compound, space group, method, dNN(Sb–S) [Å], dNN(Sb–Te) [Å]
rhombohedral Sb2Te2S, "R-3m, #166", r²SCAN+rVV10, 2.92, 2.97